First-principles data

1. [Cu(NH3)3(H2O)3]³⁺(aq), oct., spin mult. 1: ωB97M-V/SMD//B3LYP-D4 with no outer waters intrinsic atomic orbital charge on Cu 1.52 e, mean intrinsic atomic orbital charge per ammonia ligand 0.40 e, mean intrinsic atomic orbital charge per water ligand 0.10 e, intrinsic atomic orbital charge on the most positive H 0.459 e